Simulation summary

The initial uptake of tetrakis(tert-butoxo)hafnium after the inhibitor butanethiol (100 Pa; a full layer wherever it stays) on Cu(111) (bare) against a-Si$_{3}$N$_{4}$ terminated by NH$_{2}$ at 4.3 per nm² and NH at 4.3 per nm² (partial pressure of the precursor: 10 Pa) was studied in transition-state theory on rev-vdW-DF2//r2SCAN+rVV10 (no better than guessing on published processes) (remark: this method missed its lab check on sticking probabilities; first steps on ideal surfaces, not a film's selectivity; one patch of a glass that a learned potential made; the limits are for a further step that takes 1 s or no time; the slab has a lower form; this approach missed its lab check on selectivity; uptake on Cu(111) is rough), where its lower bound on the base-10 logarithm of the uptake rate on Cu(111) relative to Si$_{3}$N$_{4}$ at 150 °C equals -49.5, its lower bound on the base-10 logarithm of the uptake rate on Cu(111) relative to Si$_{3}$N$_{4}$ at 250 °C equals -39.8, its upper limit of log10 of the uptake rate on Cu(111) over that on Si$_{3}$N$_{4}$ at 150 °C equals -28.3 and its upper limit of log10 of the uptake rate on Cu(111) over that on Si$_{3}$N$_{4}$ at 250 °C equals -22.4.